Computed values

When Ti9S2 (I41/amd) is calculated with DFT-r2SCAN, the Ti–S nearest-neighbor distance is 2.38 angstrom and the shortest Ti–Ti distance is 2.61 angstrom.
When AgCrO4 (P21/c, No. 14) is calculated with DFT-r2SCAN, the ΔE to next VB (same spin) is 0.00 eV.
We ran r2SCAN+rVV10 on Ba4Bi3 (I-43d, No. 220) and found that its ε″ (interband, 3 eV) is 7.0 and its ε″ (interband, 5 eV) is 8.1.
We ran DFT-r2SCAN on Cr3MnPt12 (P4/mmm, No. 123) and found that its K0 is 234 GPa.
When MgPd3Au (C2/c, No. 15) is calculated with DFT-r2SCAN, the mean imaginary dielectric constant ε₂ due to interband transitions at wavelengths of 800 to 2500 nm is 33.
We ran DFT-r2SCAN on Sc11Pd4In9 (Cmmm) and found that its heat of formation is -0.73 eV per atom.
We ran DFT-r2SCAN on Fe2Co2Al (R-3m) and found that its Fe–Co nearest-neighbor distance is 2.42 angstrom and its Co–Al nearest-neighbor distance is 2.47 angstrom.
When Mn4Pd5Pt (C2/m) is calculated with DFT-r2SCAN (remark: metallic, and in good metals electrons carry most of the heat), the ratio of bulk to shear moduli (K/G) is 2.31, the longitudinal sound velocity vL is 4.80 km s⁻¹, the shear wave velocity is 2.52 km s⁻¹, the average acoustic velocity is 2.81 km s⁻¹, the Debye temperature TD is 341 K and the minimal lattice thermal conductivity (k_min) is 0.91 W/m·K.